When an O vacancy with added N near the interface of amorphous HfO2 on amorphous In3GaZn2O8 (6.4 Å into the amorphous In3GaZn2O8 from interface 1) is calculated with DFT-HSE06 (remark: one site in one model; shallow levels aren't counted; includes a wider rearrangement of the stack), the stable charge state at the VBM of amorphous In₃GaZn₂O₈ is 3 e and the stable charge state with the Fermi level at the conduction band minimum of a-In₃GaZn₂O₈ is -1 e.